Calculated properties

Q: What does MACE-MPA-0 (machine-learned potential) give for Mn2Ge (P-62m) (remark: doubtful: it relaxed to a cell whose proportions differ from the given one's by over 8%; without LO-TO splitting)?
A: The highest Γ-point phonon frequency is 270 cm^-1.

Task: estimate the GGA-PBEsol result for tetragonal MoTa4C4 (I4/m) (remark: without LO-TO splitting).
Answer: highest Γ-point phonon frequency 741 cm^-1

Task: estimate the GGA-PBEsol result for monoclinic Hf3Sc2YN6 (C2/m) (remark: without LO-TO splitting).
Answer: highest Γ-point phonon frequency 600 cm^-1

Task: estimate the MACE-MPA-0 (machine-learned potential) result for BaCuSn3 (I4mm) (remark: without LO-TO splitting).
Answer: highest Γ-point phonon frequency 165 cm^-1

Task: estimate the GGA-PBEsol result for rhombohedral AlCu5AgPt (R3m) (remark: without LO-TO splitting).
Answer: highest Γ-point phonon frequency 277 cm^-1

Q: What does GGA-PBEsol give for Hf2ZrCo3 (P4/mmm) (remark: without LO-TO splitting)?
A: The highest Γ-point phonon frequency is 193 cm^-1.

Q: What does GGA-PBEsol give for rhombohedral Al3AgNi (R3m) (remark: without LO-TO splitting)?
A: The highest Γ-point phonon frequency is 354 cm^-1.

Q: What does GGA-PBEsol give for tetragonal SnV7 (I4/mmm) (remark: without LO-TO splitting)?
A: The highest Γ-point phonon frequency is 297 cm^-1.

Q: What does GGA-PBEsol give for Fe2PtNi (I4/mmm) (remark: without LO-TO splitting)?
A: The highest Γ-point phonon frequency is 262 cm^-1.

Task: estimate the GGA-PBEsol result for tetragonal ZnNa2SiSe4 (I-4) (remark: without LO-TO splitting).
Answer: highest Γ-point phonon frequency 413 cm^-1

Task: estimate the rVV10 result for HgTeCl (P-1) (remark: without LO-TO splitting).
Answer: highest Γ-point phonon frequency 199 cm^-1

Q: What does SevenNet-l3i5 (machine-learned potential) give for stannite Cu2HgGeTe4 (I-42m) (remark: without LO-TO splitting)?
A: The highest Γ-point phonon frequency is 210 cm^-1.